Simulation summary

r2SCAN-D4//ωB97X-D3(BJ) run on gas-phase insertion reaction of SiF2 with NiCl2 giving Ni(SiClF2)Cl (remark: the same calculation in ωB97M-V missed its lab check on activation energies; spin-contaminated) finished: activation enthalpy at 298 K relative to the separated reactants on the singlet surface = 3.2 kJ/mol
r2SCAN-D4//ωB97X-D3(BJ) run on ligand exchange Rh(hfac)(CO)2 + Al(CH3)2Cl → RhCl(CO)2 + Al(hfac)(CH3)2 in the gas phase, hfac: hexafluoroacetylacetonate (remark: not checked against measurements; the saddle lies below the separated products) finished: activation enthalpy at 298 K relative to the separated reactants on the singlet surface = -48.1 kJ/mol
PBE0-D3(BJ)//ωB97X-D3(BJ) run on protolytic elimination of HF from Ta(OH)F4 + H2O to form Ta(OH)2F3 in the gas phase (remark: the same calculation in ωB97M-V missed its lab check on activation energies; the saddle lies below the separated products) finished: activation enthalpy at 298 K relative to the separated reactants on the singlet surface = 9.1 kJ/mol
ωB97M-V//ωB97X-D3(BJ) run on gas-phase metathesis reaction between Sb(N(CH3)2)3 and SiH2Cl2 yielding Sb(N(CH3)2)2Cl plus SiH2ClN(CH3)2 (remark: not checked against measurements; part of the path wasn't followed, so the barrier may be higher; a lower saddle may exist) finished: activation enthalpy at 298 K relative to the separated reactants on the singlet surface = 6.0 kJ/mol
ωB97M-V//ωB97X-D3(BJ) run on protolytic elimination of HCl from SiHCl2NH2 + NH3 to form SiHCl(NH2)2 in the gas phase (remark: this method missed its lab check on activation energies; the saddle lies below the separated products) finished: activation enthalpy at 298 K relative to the separated reactants on the singlet surface = 17.7 kJ/mol
r2SCAN-D4//ωB97X-D3(BJ) run on the gas-phase oxidative addition Ir(CH2CHCH2)(CO)3 + CH3OH → IrH(CH2CHCH2)(CH3O)(CO)3 (remark: the same calculation in ωB97M-V missed its lab check on activation energies) finished: activation enthalpy at 298 K relative to the separated reactants on the singlet surface = 170.9 kJ/mol
r2SCAN-D4//ωB97X-D3(BJ) run on SiF4 + SiCl(CH3)3 → SiClF3 + SiF(CH3)3 (gas-phase ligand exchange) (remark: not checked against measurements) finished: activation enthalpy at 298 K relative to the separated reactants on the singlet surface = 147.9 kJ/mol
ωB97M-V//ωB97X-D3(BJ) run on the gas-phase oxidative addition RhCl3 + H2S → RhH(SH)Cl3 (remark: this method missed its lab check on activation energies; a ground state's spin is unsure) finished: enthalpy of activation at 298 K (triplet pathway, from separated reactants) = 31.6 kJ/mol